Formula & Symmetry & System & Method & Result \\
\hline
MoWSTe3 & No. 11 & sheet, 2-layer stack & r2SCAN+rVV10 & nearest-neighbor distance averaged over all atoms 2.563 Å; thickness between the outermost atoms 10.66 Å; average interlayer spacing 6.975 Å \\
tantalum tungsten molybdenum nitride (TaW4MoN6) & No. 156 & neutral W vacancy (V_W) (site 1 of 4), relative to the pure elements, supercell of 48 atoms & MACE-MPA-0 (machine-learned potential) & E_form 0.54 eV \\
SrAuZnSi2 & I-4m2 & neutral Sr vacancy, 25-atom cell, from the pure elements & r2SCAN+SOC & E_form 3.57 eV \\
RhGeTe & Pbca & (010) surface, 9.6 Å film & r²SCAN & work function 4.58 eV \\
InCdPSe & No. 160 & (11-20) surface, slab thickness = 6.3 Å & EV93 & ionization potential (IP) 5.14 eV \\
ruthenium sulfide (RuS) & - & neutral Ru vacancy (V_Ru) in a sheet, Ru-rich case, periodic cell with 36 atoms & PET-OMat-S (machine-learned potential) & E_form 0.87 eV \\
Ba-Bi compound BaBi3 & No. 221 & Sb-for-Bi substitution (Sb_Bi), 1/24 substitution & MACE-MPA-0 (machine-learned potential) & substitution energy 0.09 eV \\
LiSb3O4Cl2 & No. 38 & (110) surface, slab thickness = 7.5 Å & GGA-PBEsol & surface energy γ 0.42 J m⁻² \\